Calculated properties

formula, symmetry, case, functional, remark, result
AlB2-type vanadium diboride, No. 191, -1.5% uniaxial strain along [0001], DFT-PBEsol, -, "near-Fermi-level density of states (DOS, window half-width ≈ 0.2 eV) 0.385 states/eV per atom; average band velocity magnitude at EF 5.108 10⁵ m/s; energy difference ΔE with respect to the unstrained lattice 2.591 meV atom⁻¹; σ_uniaxial (tensile > 0) -7.133 GPa"
NbVC, P4/nmm, -, DFT-PBEsol, -, "near-Fermi-level density of states (DOS, window half-width ≈ 0.2 eV) 0.429 states/eV per atom; shear modulus (VRH average) 156.1 GPa; Young's modulus (Voigt–Reuss–Hill average) 388.9 GPa; second-order elastic constant C11 463.4 GPa; second-order elastic constant C12 216.2 GPa; second-order elastic constant C13 126.7 GPa"
Ag2RuZr, No. 123, -, AM05, -, "near-Fermi-level density of states (DOS, window half-width ≈ 0.2 eV) 0.145 states/eV per atom"
FeGeO3 (iron metagermanate), No. 51, -, DFT (r2SCAN), -, "near-Fermi-level density of states (DOS, window half-width ≈ 0.2 eV) 0.094 states/eV per atom; spin polarization near EF -85.70 %; largest atomic spin magnetic moment 3.537 Bohr magnetons"
Cu3Pt2, No. 166, +1.2% biaxial strain in the (0001) plane, DFT (r2SCAN), -, "near-Fermi-level density of states (DOS, window half-width ≈ 0.2 eV) 0.370 states/eV per atom; energy difference ΔE with respect to the unstrained lattice 4.128 meV atom⁻¹; average of the two in-plane principal stresses (tension taken as positive) 3.959 GPa"
Cu2GeS3 (copper germanium sulphide), No. 44, "+2.4% uniaxial strain along [001], other dimensions held", DFT-PBEsol, -, "near-Fermi-level density of states (DOS, window half-width ≈ 0.2 eV) 0.101 states/eV per atom; energy difference ΔE with respect to the unstrained lattice 3.573 meV atom⁻¹; σ_uniaxial (tensile > 0) 2.610 GPa"
CoFe3Mn2, No. 123, at 5 GPa, DFT (r2SCAN), doubtful, "near-Fermi-level density of states (DOS, window half-width ≈ 0.2 eV) 0.754 states/eV per atom; spin polarization near EF -9.26 %; largest atomic spin magnetic moment 2.699 Bohr magnetons"
B2Ni2Y, No. 15, -, DFT (LDA), -, "near-Fermi-level density of states (DOS, window half-width ≈ 0.2 eV) 0.461 states/eV per atom"